Computed values

crystal & space group & system & method & mean density of states in a window of roughly ±0.4 eV centred on E_F [states/eV per atom] \\
\hline
La3Zn8GaIn3 & P1 & close pair & DFT-PBEsol & 0.430 \\